Computed values

HSE06 run on alpha-arsenic telluride, interstitial palladium finished: distance from the Pd atom to its nearest neighbour, As (charge +2) = 2.47 Å, distance from the Pd atom to its nearest neighbour, As (charge +1) = 2.49 Å, distance from the Pd atom to its nearest neighbour, As (charge 0) = 2.49 Å